{"compound": "Ag1 Bi2 F1 S3(010)", "space_group": "No. 11", "system": "9.8 Å slab", "method": "DFT-r2SCAN", "avg. NN distance rNN [angstrom]": 2.460, "slab thickness d between the centres of the outermost atoms [angstrom]": 8.783, "separation of the closest pair of atoms [angstrom]": 2.108}
{"compound": "SrRh6SiAs3", "space_group": "P-6m2", "system": "neutral As-on-Rh antisite (12-fold site), 33-atom cell, from the pure elements", "method": "DFT-r2SCAN", "defect formation energy [eV]": 2.46}
{"compound": "ScNi2Al2", "space_group": "P4/nmm", "system": "(100) surface, 7.6 Å film", "method": "HSE12s", "density of states within about 0.2 eV of the Fermi energy [states/eV per atom]": 0.405}
{"compound": "Nb4W3", "space_group": "C2/m", "method": "PET-MAD-S 1.6 (machine-learned potential)", "volume [Å3/atom]": 17.2}